Task: estimate the PBEsol0 result for Mg4ZnO5 (I4/m).
Answer: calculated electronic band gap 5.99 eV

In the lab, InP (F-43m) shows a band gap of 1.35 eV (300 K).
Task: estimate the revTPSS result for zinc-blende InP (F-43m).
Answer: calculated smallest direct gap 0.691 eV

Task: estimate the HISS result for rhombohedral Cd3HgSeTe3 (R3m).
Answer: minimum optical phonon frequency ω_min at the Γ point (imaginary modes negative) 23.28 cm^-1

Q: What does HSE06 give for tetragonal Ca-Zn-Ag compound Ca8Zn3Ag (P422)?
A: The density of states within about 0.4 eV of the Fermi energy is 0.650 states/eV per atom.

Q: What does GGA-PBEsol give for Co3NiCu2Sn2 (Fmmm)?
A: The mean interatomic distance between cobalt and its 12 nearest neighbouring atoms is 2.618 Å.

Task: estimate the GGA-PBEsol result for YTeH (P63/mmc).
Answer: Debye temperature ΘD from the average sound velocity 375.9 K

Q: What does r2SCAN+SOC give for trigonal niobium titanium carbide NbTi5C6 (P-3m1) (-1.5% uniaxial deformation along [0001])?
A: The density of states within about 0.4 eV of the Fermi energy is 0.202 states/eV per atom, the E(ε) − E(0) is 3.516 meV/atom and the axial stress under uniaxial loading (tensile positive) is -7.128 GPa.

Q: What does MS-PBEl give for HP3-silicon disulfide (+0.8% (001) biaxial strain)?
A: The E(ε) − E(0) is 0.194 meV/atom and the average in-plane stress (tensile positive) is 0.214 GPa.

Experimentally, unstrained GeBi4Te7 (P-3m1) has a band gap of 0.21 eV (electrical resistivity).
Task: estimate the HSE06 result for GeBi4Te7 (P-3m1) (+3% shear strain between [1-100] and [0001]).
Answer: calculated electronic band gap 0.93 eV

Task: estimate the GGA-PBEsol result for orthorhombic CdPb3S3Se (Pmmm).
Answer: G_VRH 29.47 GPa, VRH-averaged elastic modulus E 76.24 GPa, polycrystalline Poisson's ratio ν (Hill average) 0.293, vL (polycrystal) 3.645 km/s, polycrystalline transverse sound velocity 1.970 km/s and Debye temperature ΘD from the average sound velocity 224.3 K

Q: What does rVV10 give for rhombohedral GeSb2S4 (R-3m) (-2% (0001) biaxial strain)?
A: The minimum optical phonon frequency ω_min at the Γ point (imaginary modes negative) is 39.20 cm^-1.

Q: What does Stillinger-Weber (force field) give for monoclinic Hg3ZnS3Te (Pm)?
A: The bulk modulus K is 66 GPa.